Computed values

hexafluorobutadiene adsorbed on bare Al(111), coverage 0.91 per nm², intact by r2SCAN+rVV10 (remark: at best metastable, as a reacted form is lower in r2SCAN+rVV10) -> adsorbate-induced work-function shift, Δφ 0.93 eV
Ta(NH2)(HI)I4 adsorbed on the N-terminated (10-11) surface of ε-TaN by rev-vdW-DF2 (remark: some starts fell apart, so it may be short-lived) -> Δφ on adsorption at 1.12 nm² per adsorbate -0.22 eV